We ran HSE06-D3(BJ)//r²SCAN+rVV10 on the reaction Si3H8(g) → SiH(SiH3)2* + H* (dissociative adsorption) at two bonded surface atoms (bare Si and bare Si) on H-covered Si(110) surface, apart from the reacting sites (slab model with a 1.25 nm² lateral cell) (remark: r2SCAN+rVV10 missed its lab check on barriers) and found that its activation barrier relative to the adsorbed state is 0.36 eV, its E_TS relative to separated reactants is -0.48 eV, its reverse barrier is 2.29 eV and its effective energy barrier (largest climb from any state to any later state on the path) is 0.36 eV.
When the etch step (*O)3SiF + COF2(g) → (*O)2SiF2 + *OCOF (COF2 breaking the Si-O back bond) on a-SiO₂ with 4.1 surface OH sites per nm² (at the silicon atom that originally has one 1.58 Å Si-F bond and 1.60, 1.61 and 1.63 Å Si-O bonds, losing the 1.63 Å bond, 1.45 nm² per cell) is calculated with r²SCAN+rVV10 (remark: this method missed its lab check on barriers; one patch of a glass that a learned potential made; one site of one small amorphous model; the reference surface relaxed to a lower form; the surface is metastable, as it has a lower form), the activation barrier relative to the adsorbed reactants is 1.86 eV, the TS energy relative to isolated reactants is 1.35 eV, the reverse barrier is 3.11 eV and the overall reaction barrier, taken as the greatest climb from any state to one after it is 1.86 eV.
We ran rev-vdW-DF2//r²SCAN+rVV10 on the reaction Mo(CO)5* + H2 → Mo(CO)5(H2) (which leaves the surface) on AlN(0001), with NH2 on three in four of the top Al atoms and NH3 on the rest, carrying the product of Mo(CO)6 → Mo(CO)5* + CO (1.00 nm² cell) (remark: not checked against measurements; the polar slab has an unscreened field) and found that its activation energy from the adsorbed state is 0.89 eV, its E_TS relative to the separated reactants is 0.81 eV, its ΔE_rxn (separated reactants → adsorbed products) is 0.27 eV, its reaction energy including product desorption, relative to the separated reactants is 0.64 eV and its energy of desorption of the volatile product is 0.38 eV.
When the reaction H* + H* → H2(g) (recombinative desorption) at the two atoms of one dimer (Ge-H and Ge-H) on hydrogen-covered germanium (001)-2×1 surface with its in-plane lattice parameter changed by −1.5% (slab model with a 2.48 nm² lateral cell) is calculated with RPBE//r²SCAN+rVV10 (remark: r2SCAN+rVV10 missed its lab check on barriers), the energy barrier is 1.95 eV and the E_b,rev referenced to the adsorbed products is 1.09 eV.
When the etch step (*Ge)2GeF2 + H(g) → (*Ge)GeHF2 + *Ge• (H• breaking the Ge-Ge back bond; once the site has reacted with 1 F2) on Si0.5Ge0.5(100)-(2×1), with one F on each dimer atom (1.22 nm² cell) is calculated with r²SCAN+rVV10 (remark: this method missed its lab check on barriers; no saddle was found; one random arrangement of the alloy; semilocal DFT tends to lower or remove radicals' barriers), the activation barrier from the start of the path is 0.00 eV.
We ran rev-vdW-DF2//r²SCAN+rVV10 on the reaction As (second layer) + Si (top layer) → As (top layer) + Si (second layer) (direct exchange between the top two layers; the two bonded atoms swap places directly, with no adatom or vacancy to help) on clean Si(001)-(2×1) under +1.5% biaxial strain (slab model with a 2.44 nm² lateral cell) (remark: not checked against measurements; a bare dimer is flat rather than buckled in some state; its electronic state is in doubt; on this stretched face a flat dimer may be lower) and found that its energy barrier is 1.13 eV and its reverse barrier is 1.79 eV.
We ran optB88-vdW//r²SCAN+rVV10 on the reaction CHO2* + H* → H2 + CO2* at a full inhibitor layer of HCOOH (bound by HCOOH + NH2* → CHO2* + NH3; 4.3 per nm²) on amorphous Si3N4 with 4.3 NH2 and 4.3 NH per nm² (1.16 nm² cell) (remark: r2SCAN+rVV10 missed its lab check on layers' densities and losses; its edge-sharing tetrahedra may be unusually reactive; one patch of a glass that a learned potential made; the slab has a lower form) and found that its energy barrier is 3.46 eV and its reaction energy ΔE, products fully separated is 1.94 eV.
When the reaction O-H* + SiHCl3 → O-SiHCl2* + HCl (first ligand exchange) on hydroxylated α-Al₂O₃(0001) with 15.3 bridging OH/nm² (slab model with a 1.37 nm² lateral cell) is calculated with HSE06-D3(BJ)//r²SCAN+rVV10 (remark: r2SCAN+rVV10 missed its lab check on barriers), the activation barrier relative to the adsorbed state is 0.48 eV, the E_TS relative to separated reactants is -0.10 eV and the overall reaction barrier, maximum energy rise from any state to a subsequent state, including product desorption is 0.68 eV.
We ran RPBE//r²SCAN+rVV10 on the reaction O-SiMe2(NMe2)* + H2O → O-SiMe2(OH)* + HNMe2 (co-reactant's ligand exchange; following O-H* + SiMe2(NMe2)2 → O-SiMe2(NMe2)* + HNMe2; the grafted Si is bonded to one O of the surface) on hydroxylated monoclinic HfO2(-111), with 2.3 terminal OH and 2.3 bridging OH per nm² (1.31 nm² cell) (remark: r2SCAN+rVV10 missed its lab check on barriers; a higher saddle may lie on the way; the barrier may be largely the molecule's release from another site) and found that its activation barrier relative to the adsorbed state is 1.59 eV, its E_TS relative to separated reactants is 0.99 eV and its E_b,rev referenced to the adsorbed products is 2.11 eV.
We ran rev-vdW-DF2//r²SCAN+rVV10 on the reaction BuPO3H2 → C4H10O3P* + H* (by C-H scission; BuPO3H2 = butylphosphonic acid) on bare W(110) (1.13 nm² cell) (remark: r2SCAN+rVV10 missed its lab check on barriers) and found that its activation energy from the adsorbed state is 0.75 eV and its E_TS relative to the separated reactants is -0.99 eV.
We ran rev-vdW-DF2//r²SCAN+rVV10 on the reaction [C4H9O3P]H* + HfCl4 → [C4H9O3P]HfCl3* + HCl at a full inhibitor layer of butylphosphonic acid (bound by BuPO3H2 → PC4H10O3* + ½ H2; 5.6 per nm²) on TiN(100) (clean surface) (1.78 nm² of surface per supercell) (remark: not checked against measurements; from a constrained structure, not a true saddle; its electronic state is in doubt) and found that its activation energy from the adsorbed state is 5.15 eV.
When the etch step *MoO2 + *F → MoO2F(g) (the Mo is an adatom, and takes F from the terrace) on Mo(110) with 3.6 F/nm² on the terrace (periodic surface cell, 1.12 nm² in area) is calculated with rev-vdW-DF2//r²SCAN+rVV10 (remark: not checked against measurements; a higher saddle may lie on the way), the reaction barrier is 1.02 eV and the reverse barrier height referenced to the adsorbed products is 0.26 eV.
When the reaction SiH3CH3(g) → SiH2CH3* + H* (dissociative adsorption; SiH2CH3 goes to the Ge atom and H to the B atom) at the two atoms of one dimer (bare Ge and bare B) on clean germanium (001) surface with a 2×1 reconstruction (slab model with a 2.56 nm² lateral cell) is calculated with RPBE//r²SCAN+rVV10 (remark: r2SCAN+rVV10 missed its lab check on barriers; a barrierless path may exist; a higher saddle may lie on the way; a lower path may exist; the saddle covers only a later part of the step; the saddle may be that of another motion), the E_a (relative to the path's starting point) is 0.09 eV, the E_TS relative to separated reactants is 0.07 eV and the reverse barrier is 1.15 eV.
When the reaction MoCl5 → MoCl4* + Cl* at a full inhibitor layer of acetic acid (bound by AcOH → C2H3O2* + ½ H2; 6.7 per nm²) on pristine Cu(111) (1.48 nm² of surface per supercell) is calculated with optB88-vdW//r²SCAN+rVV10 (remark: not checked against measurements; the adsorbed precursor is ionized, so this holds only at about one per cell; the inhibitors move aside, over an unknown barrier), the activation energy from the adsorbed state is 1.39 eV.
We ran RPBE//r²SCAN+rVV10 on the etch step *RuOCl + *Cl → RuOCl2(g) (the Ru is an adatom, and takes Cl from the terrace) on Ru(0001) with 1.0 Cl per nm² on its terrace (1.01 nm² cell) (remark: not checked against measurements; a higher saddle may lie on the way; its electronic state is in doubt) and found that its reaction barrier is 1.22 eV and its reverse barrier height referenced to the adsorbed products is 0.53 eV.
When the reaction NH2* + H* → NH3(g) (recombinative desorption) at an adatom and the nearest rest atom (N-H and In-NH2) on InN(0001)-2x2 (N adatoms, otherwise H-covered) (slab model with a 1.30 nm² lateral cell) is calculated with rev-vdW-DF2//r²SCAN+rVV10 (remark: r2SCAN+rVV10 missed its lab check on barriers), the energy barrier is 1.69 eV and the E_b,rev referenced to the adsorbed products is 0.29 eV.
When the ligand transfer O* + SOCl2 → O-SOCl* + Cl*, which hands Cl to a top Y atom (originally bonded to 5 O) on bare bixbyite Y2O3(111) (1.94 nm² cell) is calculated with RPBE//r²SCAN+rVV10 (remark: not checked against measurements; a lower path may exist), the activation barrier relative to the adsorbed state is 0.56 eV, the transition state energy with respect to the separated reactants is 0.20 eV and the reverse barrier is 0.73 eV.
When the reaction Ge2H6(g) → GeH3* + GeH3* (dissociative adsorption) at the two atoms of one dimer (bare Si and bare Si) on otherwise H-covered Si(001)-2×1, with one Ga atom just under the site (2.36 nm² cell) is calculated with HSE06-D3(BJ)//r²SCAN+rVV10 (remark: r2SCAN+rVV10 missed its lab check on barriers), the activation barrier relative to the adsorbed state is 0.55 eV, the E_TS relative to separated reactants is -0.06 eV and the effective energy barrier (largest climb from any state to any later state on the path) is 0.55 eV.
When the reaction PH3(g) → PH2* + H* (dissociative adsorption; PH2 goes to the Ge atom and H to the Sn atom) at the two atoms of one dimer (bare Ge and bare Sn) on otherwise H-covered Ge(001)-2×1 (2.56 nm² cell) is calculated with RPBE//r²SCAN+rVV10 (remark: r2SCAN+rVV10 missed its lab check on barriers), the activation barrier relative to the adsorbed state is 1.01 eV, the E_TS relative to separated reactants is 0.59 eV and the reverse barrier is 1.20 eV.